single-layer GaS stacked on polar single-layer Ga2Te3 with the α-In2Se3 structure, 2×2 over √3×√3 cells with 30° rotation, polar layer strained, change upon polarization switching from away from GaS to toward GaS by HSE06 on r2SCAN+rVV10 geometries (remark: not checked against measurements) → change in the conduction band offset (GaS's edge minus the polar layer's) -0.884 eV, change in the mean electrostatic potential at GaS's atoms relative to the polar layer's 0.851 V
surface reaction SiH4* → SiH3* + H* over IrSi(011), Si-terminated, axes b < a < c, with a preadsorbed Si density of 7.6 per nm², supercell area of 1.57 nm² by optB88-vdW//rev-vdW-DF2 (remark: the same calculation in rev-vdW-DF2 missed its lab check on clean surfaces' barriers) → activation barrier from the adsorbed reactant 0.29 eV, reverse activation barrier from the separately adsorbed products 1.19 eV, energy of the transition state relative to the gas-phase reactant -0.06 eV
MoO2Br2/SiCl4/H2 thermal ALD of MoSi2 on Mo/Si-terminated tetragonal MoSi2(110), doses: 10 Pa for 2 s then 100 Pa for 10 s then 100 Pa for 10 s, with 5 s purges by a mean-field microkinetic model on r2SCAN+rVV10//rev-vdW-DF2 (worse than guessing on published processes) (remark: this model missed its lab check; no growth of MoSi2, with solid SiO2 favoured; that may be false, as this functional puts deposition too far uphill) → net Mo growth per cycle (100 °C) 0.00 atoms/nm², net Si growth per cycle (100 °C) 0.00 atoms/nm², net Mo growth per cycle (200 °C) 0.00 atoms/nm², net Si growth per cycle (200 °C) 0.00 atoms/nm²
reaction Ru(EtCp)2* → Ru(cyclo[C(CH2CH3)CCHCHCH])(EtCp)* + H* on Ru(10-15) by harmonic transition-state theory on RPBE//rev-vdW-DF2 (remark: an adsorbate's ring lies on the surface, and has nearly left its metal; the barrier may be too low, as DFT didn't follow the whole path) → log10 of the backward rate constant in s⁻¹ (300 °C, per site at unit coverages) -8.1